When the reaction Al(N(CH3)2)2(iPr-amd)* → Al(N(CH3)2)2* + iPr-amd* on Al-terminated NiAl(100) (iPr-amd: N,N'-diisopropylacetamidinate) is calculated with rev-vdW-DF2 (remark: this method puts whole depositions too far uphill), the reaction energy E_rxn, non-interacting separate adsorbates is -1.00 eV.